DFT (r2SCAN) predicts that La$_{2}$Au$_{3}$Al$_{4}$Si (P$\bar{4}$m2, #115) has an ε$_{2}$ at 3 eV excluding the intraband (Drude) term of 13 and an ε$_{2}$ at 5 eV excluding the intraband (Drude) term of 8.4. DFT (r2SCAN) gives ZrTiPd$_{2}$Sn$_{2}$ (Pm, #6) a number of 4d electrons per zirconium atom in filled states of 2.9, an occupied Zr 4d band centre relative to the VBM of -2.11 eV, a number of 3d electrons per titanium atom in filled states of 2.7, an occupied Ti 3d band centre relative to the VBM of -1.51 eV, a number of 4d electrons per palladium atom in filled states of 9.2 and an occupied Pd 4d band centre relative to the VBM of -3.94 eV. r2SCAN with spin–orbit coupling gives Na2Pd3O7 (P-1) a SOC-corrected r2SCAN band gap of 1.32 eV. r2SCAN+U gives BrCeI2 (P2_1/m, no. 11) a hull distance of 15 meV/atom and a crystallographic density D$_{x}$ of 5.30 g/cm^3. DFT (r2SCAN) gives Pt$_{4}$Ag$_{3}$ (Cm, #8) an ε$_{2}$ at 0.5 eV excluding the intraband (Drude) term of 109, an ε$_{2}$ at 0.75 eV excluding the intraband (Drude) term of 88, an ε$_{2}$ at 1 eV excluding the intraband (Drude) term of 73, an ε$_{2}$ at 1.25 eV excluding the intraband (Drude) term of 51, an ε$_{2}$ at 1.5 eV excluding the intraband (Drude) term of 36 and an ε$_{2}$ at 2 eV excluding the intraband (Drude) term of 23. DFT (r2SCAN) predicts that TiNb$_{3}$ (P4/mmm, #123) has a bare conduction-electron plasma energy E$_{p}$ of 6.19 eV, a lowest of the three principal unscreened plasma energies of 5.82 eV, a lowest plasmon frequency of 10.54 eV, a Q$_{LSP}$ (−ε′/ε″) at 633 nm of 0.31, a fraction of incident sunlight absorbed by an opaque specimen of 32 % and a visible light transmission (VLT) through a 10 nm film of 26 %. r2SCAN+rVV10 gives C14H20Co3N22O10 (P-1) an effective mass of electrons at an angle of 10° to the crystallographic b axis of 41 mₑ. DFT (r2SCAN) predicts that Ca$_{2}$Ni$_{2}$In (Cmmm, #65) has a lightness in the CIE L*a*b* color space of 80, a CIELAB a* (+ red, − green) of 2, a CIELAB b* of 0.00 and a chroma C* of 2. DFT (r2SCAN) gives Ta$_{2}$CuP (P2$_{1}$/m, #11) a 5d-projected local density of states at the Fermi level per eV per tantalum atom of 0.44, a 3d-projected local density of states at the Fermi level per eV per copper atom of 0.071 and a 3p-projected local density of states at the Fermi level per eV per phosphorus atom of 0.032. DFT (r2SCAN) gives HfWFe$_{4}$ (F$\bar{4}$3m, #216) an absolute local spin moment on Hf including SOC of 0.24 μB, an absolute local spin moment on Fe including SOC of 2.50 μB and a total spin moment (SOC included) of 9.17 μB per formula unit. hybrid DFT (HSE06) predicts that InSn$_{2}$Te$_{4}$ (I$\bar{4}$2d, #122) has a calculated band gap E$_{g}$ of 0.0 eV. DFT (r2SCAN) predicts that In15Sn4Bi (P4/mmm) has a V/N of 27 A^3/atom. DFT (r2SCAN) predicts that ZrCrMn (Pm, #6) has a ħω_p of 2.19 eV, a root-mean-square Fermi velocity of 2.13 ×10⁵ m/s, a product of electrical resistivity ρ and carrier mean free path λ of 23.0 ×10⁻¹⁶ Ω m², a lowest plasma frequency ω$_{p}$ of 1.82 eV, a Drude plasma energy (maximum over directions) of 2.77 eV and a resistivity–mean free path product along the best axis of 14.8 ×10⁻¹⁶ Ω m². r2SCAN+U predicts that UGeMoO6 (P42nm) has a magnetic moment per atom of 0.4 μB/atom. r2SCAN+rVV10 predicts that SrPaCl$_{6}$ (C2/m, #12) has an on-site magnetic moment m_Pa of 0.92 μB. r2SCAN+rVV10 gives Au2I8KU (P-1, no. 2) an absolute local spin moment on U including SOC of 1.46 μB. r2SCAN+U gives Sr$_{2}$La$_{2}$Mn$_{4}$O$_{11}$ (I4/mmm, #139) a g(E$_{F}$) of 0.068 per eV per atom. r2SCAN+rVV10 predicts that Tl$_{2}$NbOF$_{5}$ (I4mm, #107) has a hull distance of 42 meV/atom, a cohesive energy of 4.79 eV/atom, a crystallographic density D$_{x}$ of 6.40 g/cm^3 and a SOC-corrected formation energy of -2.659 eV/atom. hybrid DFT (HSE06) gives SrFeF$_{5}$ (C2/c, #15) a calculated band gap E$_{g}$ of 5.0 eV. r2SCAN+rVV10 predicts that NaSr$_{2}$Cd$_{2}$Sb$_{3}$ (Pnma, #62) has a mean Bader atomic volume of sodium of 11.8 Å³, a mean Bader atomic volume of strontium of 20.6 Å³, a mean Bader atomic volume of cadmium of 24.9 Å³ and a mean Bader atomic volume of antimony of 46.8 Å³. r2SCAN+U predicts that VH2P3O10 (P21/c) has a net magnetization of 0.12 T. r2SCAN+U gives Cs$_{3}$MoF$_{8}$ (Cmc2$_{1}$, #36) a hull distance of 0.0 meV/atom and a crystallographic density D$_{x}$ of 4.47 g/cm^3. DFT (r2SCAN) gives BaTaRuAs2 (I-4m2) a B$_{0}$ of 87 GPa. DFT (r2SCAN) gives NiPtAl2 (P4/mmm) a V/N of 13 A^3/atom.